First-principles data

monoclinic CoFe₂Se₄ (C2/m) by optB88-vdW => density of states within about 0.2 eV of the Fermi level 0.785 states/eV per atom, spin polarisation near the Fermi level -14.32 %, largest spin moment on one atom 0.917 μB